According to r²SCAN+rVV10, monoclinic BiP (bismuth phosphide) (space group C2/m) has a shear modulus of 16.2 GPa, a Young's modulus of 42.2 GPa, a Poisson ratio of 0.30, a density of 7.10 g/cm³, a hydrostatic bulk modulus of 32.0 GPa and a universal anisotropy index of 6.5.
According to r²SCAN+rVV10, monoclinic C4H8CuN4O8 (space group C2/c) has a shear modulus of 14.3 GPa, a Young's modulus of 37.0 GPa, a Poisson ratio of 0.29, a density of 2.20 g/cm³, a hydrostatic bulk modulus of 26.0 GPa and a universal anisotropy index of 2.0.
At the r2SCAN level, triclinic Rb2SiP4O13 (space group P-1) shows a shear modulus of 24.9 GPa, a Young's modulus of 60.6 GPa, a Poisson ratio of 0.22, a density of 3.15 g/cm³, a hydrostatic bulk modulus of 30.2 GPa and a universal anisotropy index of 2.6.
According to r2SCAN, tetragonal Ta3Ga2 (space group P4/mbm) has a shear modulus of 120 GPa, a Young's modulus of 300 GPa, a Poisson ratio of 0.25, a density of 13.8 g/cm³, a hydrostatic bulk modulus of 201 GPa and a universal anisotropy index of 0.24.